DFT results

Calculations on an In atom (bonded to 4 O; to 6 O without the defect; 2.53 Å from the defect) at an O vacancy (charge +2; the missing O was bonded to 2 In and 2 Zn; nearest metals Zn at 2.3 Å, In at 2.5 Å, Zn at 3.1 Å, Ga at 3.3 Å and In at 3.3 Å) in low-density a-InGaZnO₄ (ρ = 5.24 g/cm³) with LAK on r²SCAN geometries (remark: such values missed their lab check, which had only other elements; a learned potential made the glass; the sign means little, as η is near 1) yield a nuclear quadrupole interaction constant C_Q(¹¹⁵In) of 170 MHz.